Calculated properties

## Al₂La [No. 191], hydrogen at an interstitial site
r2SCAN results
binding energy of one added H atom: 0.60 eV
volume that one added H atom takes up: -2.5 Å³
change of the cell's net moment with one H atom added: 0.00 μB

## TcY₂ (100) [No. 140]
PBE results
work function: 2.42 eV

## F–Si(NH)–Si–NH₂ dimer under a strain of +1%
PBE results
strain and crowding energy: 0.92 eV per dimer
ionisation energy: 4.22 eV

## MgK₂Te₂ [No. 72]
r2SCAN+rVV10 results
energy of formation: -1.23 eV/atom

## In2O3: In2O3 with 4 F added and 1 O removed, in charge state −1, structure 45e4b4
Our DFT code (PBEsol) results
energy from the start: -0.11 eV

## NbSeS [No. 164]
PBE results
energy of formation: -0.96 eV/atom

## TlKBr₂ [No. 166], hydrogen at an interstitial site
the study of a defect (r2SCAN+rVV10, against HSE06's band edges, with one trapped carrier's self-interaction removed) results
defect's formation energy in mid-gap, under the growth that favours it: 2.39 eV

## PaHg3 [Fm-3m], (110) surface
PET-MAD, on a structure that it relaxed and DFT didn't results
adsorption energy of H by a learned potential, which relaxed the structure: -0.18 eV

## Rb2Al2Si3O10 [Fdd2]
r2SCAN results
volume: 15.4 Å³/atom

## Fe₂Mo₂WP₅ [No. 187]
r2SCAN results
remark: the magnetic order is undecided
net moment: 0.00 μB/atom

## Hf₃N₄ [No. 12]
Slack's formula on r2SCAN's elastic constants results
lattice thermal conductivity at 300 K by Slack's formula: 31.5 W/(m K)

## CuBa₂Si (001) [No. 59]
RPBE results
remark: on (001), nearest to Ba and Cu
barrier to splitting gaseous H2 in RPBE: 0.19 eV
transition-state energy for splitting H2 in RPBE: 0.19 eV
energy of H2's fragments side by side in RPBE: -0.84 eV

## zinc-doped GaSb with a dopant concentration of 10^20.53 cm⁻³, grown at 700 °C and anion share 0.5
VASP (PBEsol with hybrid band edges) results
remark: in holes, at the solubility limit
log10 of the doping limit per cm³: 20.33

## HgPt₂Sc₂ [No. 99]
r2SCAN+rVV10 results
net moment: 0.00 μB/atom

## zinc-blende BePo
r2SCAN+rVV10 results
energy of formation: -0.12 eV/atom

## CdZnSiO4 [I212121]
PBEsol results
energy of formation: -1.95 eV/atom

## Zn₂CaAs₂ [No. 164]
r2SCAN results
net moment: 0.00 μB/atom

## α-Rh₂O₃
r2SCAN results
volume: 10.6 Å³/atom

## AcDySi (201) [No. 62]
r2SCAN results
work function: 2.83 eV

## Zn3AsI3 [Amm2]
r2SCAN results
net moment: 0.00 μB/atom

## RbBF4 [F-43m]
r2SCAN results
energy of formation: -3.22 eV/atom
experimental value: RbBF4 (Pnma): formation enthalpy -1880 kJ/mol

## SnSe, doped with 10^16.3 cm⁻³ Na, grown at 300 °C with anion share 1
VASP (PBEsol) results
log10 of the holes per cm³: 19.51
supersaturation: -0.607 eV

## CaHBr [No. 129]
r2SCAN results
energy of formation: -1.53 eV/atom

## zircon-type VNdO₄
PBEsol results
density: 5.00 g/cm³